Simulation summary

* Mn1 Mo3 in Pm-3n: r2SCAN stiffness coefficient c11 455 GPa, stiffness coefficient c12 108 GPa, stiffness coefficient c44 80.9 GPa
* Ag7Ga3 in C2/m: r2SCAN calculated Eg 0.00 eV
* Ba1 Cu5 La4 O12 in P4/m: r2SCAN energy above the convex hull 6 meV atom⁻¹, E_coh 5.55 eV atom⁻¹, volumetric mass density 6.92 g/cc
* At1 Cr1 S1 in Pmmn: r2SCAN+rVV10 shifted to the HSE06 gap refractive index n along [100] at λ = 589 nm 3.68, refractive index nb at 589 nm 2.47, refractive index along the c axis at 589 nm 3.60
* CsYbInTe3 in Cmcm: r2SCAN+rVV10 In quadrupolar coupling constant CQ (absolute value) 150 MHz, frequency of the uppermost In NQR line 23.8 MHz
* Fe1 Ni3 Pt2 in Fmmm: r2SCAN EFG Vzz (Fe) 4.03 ×10²¹ V/m², Fe quadrupolar asymmetry parameter ηQ 0.23
* In6SnBi in P4/mmm: r2SCAN imaginary dielectric function ε2 (interband only) at 0.5 eV 136, imaginary dielectric function ε2 (interband only) at 0.75 eV 87, imaginary dielectric function ε2 (interband only) at 1 eV 60, imaginary dielectric function ε2 (interband only) at 1.25 eV 42, imaginary dielectric function ε2 (interband only) at 1.5 eV 40, imaginary dielectric function ε2 (interband only) at 2 eV 23
* La3Si6N11 in P4bm: r2SCAN electron occupation of the 2p subshell per nitrogen atom 4.4, N 2p-band center vs. VBM (occupied states) -3.01 eV
* O3 Rb2 Te1 in P-3: r2SCAN enthalpy of formation -1.61 eV atom⁻¹
* Y5TeSe5 in C2/m: r2SCAN+rVV10 average atomic basin volume of yttrium from Bader analysis 15.9 Å^3, average atomic basin volume of tellurium from Bader analysis 37.2 Å^3, average atomic basin volume of selenium from Bader analysis 35.1 Å^3
* C24H46Cl2P2Pt in P-1: r2SCAN + spin-orbit coupling valence-band spin-splitting energy 0.00 meV, valence-band spin-splitting constant 0.00 eV Å, conduction-band spin splitting 0.00 meV, spin-splitting parameter α of the conduction band 0.00 eV Å
* In1 Na1 Rb2 Sb2 in Ibam: r2SCAN+rVV10 closest In–Sb contact distance 2.92 Å, closest Na–Sb contact distance 3.17 Å, closest Rb–Sb contact distance 3.69 Å